Simulation summary

When HfO2 (polar orthorhombic Pca2₁) doped with Sc on 12.5% of the cation sublattice and charge-balanced by vacancies on 3.12% of O sites (clamped to the polar phase's (111) plane at -2% biaxial strain, in its own lowest orientation, one quasi-random Hf28Sc4O62 cell) is calculated with DFT (LDA) (remark: not checked against measurements), the energy relative to the polar o-phase (Pca2_1) film is -1.0 meV per formula unit.

We ran DFT (r2SCAN) on a manganese substitutional on tin (MnSn) in tetragonal rutile tin(IV) oxide (neutral, 3 unpaired electrons) and found that its Mn off-site displacement Δr is 0.00 Å.

When CH3 on CO-precovered Mo(110) (7.1 CO/nm²) (1.12 nm² cell) is calculated with rev-vdW-DF2 (remark: this method missed its lab check on clean surfaces), the adsorption energy ΔE_ads (exothermic negative) is -2.36 eV and the adsorption energy relative to that on the clean surface (positive = destabilized) is 0.32 eV.

When the reaction OH(surface) + 1/2 Cl2(g) → Cl(surface) + 1/2 O2(g) + 1/2 H2(g) on α-quartz SiO2(10-10) with 7.6 vicinal silanols per nm², after replacing 7.6 OH per nm² by Cl (1.31 nm² cell) is calculated with HSE06//r2SCAN+rVV10 (remark: not checked against measurements), the mean energy change of the reaction on going from zero to this coverage is 2.12 eV.